Calculated properties

MgWN2 [R3m] by DFT-r2SCAN => electronic permittivity by r2SCAN 9.78